the reaction AlBr* → Al* + Br* on W(110) | RPBE//rev-vdW-DF2 (remark: this method puts whole depositions too far uphill) | reaction energy (each species adsorbed separately): 0.06 eV
amorphous InGaZnO4 of low density (4.75 g/cm³), Zn atom (bonded to 4 O at 1.93 to 2.01 Å), defect-free, quenched sample 4 | LAK on r2SCAN geometries (remark: such values missed their lab check; a learned potential made the glass) | quadrupole coupling C_Q of ⁶⁷Zn: 12.2 MHz
gaseous Mn(CO)⁻, quintet, anion of: carbonylmanganese | r2SCAN-D4//ωB97X-D3(BJ) | electronic energy of the septet relative to the quintet: 0.41 eV
reactant complex of the gas-phase oxidative addition RhCp(CO) + HI → RhHCpI(CO), S = 0 | PBE0-D3(BJ)//ωB97X-D3(BJ) (remark: not checked against measurements) | enthalpy at 298 K relative to the separated reactants: -103.1 kJ/mol
breakup of surface-bound SiCl₃F into surface-bound SiCl₃ and F fragments on (021)-oriented, Si-terminated C49 TiSi₂ (crystal axes chosen so that a < c < b) | rev-vdW-DF2 (remark: this method missed its lab check; DFT didn't follow the whole path) | activation barrier from the adsorbed reactant: 0.52 eV | energy of the transition state relative to the gas-phase reactant: 0.18 eV
one Ag atom on suspended single-layer 1H-WSe₂ with two adjacent Se2 double vacancies, each an empty column | HSE06+rVV10 on r2SCAN+rVV10 geometries (remark: the same calculation in r2SCAN+rVV10 missed its lab check) | binding energy (at its deepest site, against the free atom, positive if bound): 2.71 eV | energy relative to the free atom (at the transition state for passing through): -0.81 eV | energy relative to an adatom on the pristine sheet (at its deepest site): -2.10 eV | energy relative to an adatom on the pristine sheet (at the transition state for passing through): -0.21 eV
gas-phase silylation reaction GeCl₄ + SiH₂Cl₂ → GeCl₃SiHCl₂ + HCl | ωB97M-V//ωB97X-D3(BJ) (remark: not checked against measurements) | reaction enthalpy at 298 K: 46.8 kJ/mol | Gibbs energy of reaction at 100 °C and 1 bar: 47.6 kJ/mol | Gibbs energy of reaction at 200 °C and 1 bar: 48.7 kJ/mol | Gibbs energy of reaction at 300 °C and 1 bar: 49.9 kJ/mol | Gibbs energy of reaction at 400 °C and 1 bar: 51.1 kJ/mol
4-atom Al cluster on Ru(0001), with a full layer of H in fcc hollows, most stable structure located, not reacted with the substrate | r2SCAN+rVV10 (remark: this method missed its lab check; a larger cell may hold a lower, longer shape; rests on an intact structure that is metastable against reacting with the surface) | binding energy per atom against isolated adatoms (positive if bound): 0.49 eV | energy to detach one atom as an isolated adatom: 0.49 eV | energy per atom relative to the bulk metal: 0.24 eV | binding energy per atom against free atoms (positive if bound): 3.50 eV | energy to split into adsorbed clusters of 2 and 2 atoms: 0.42 eV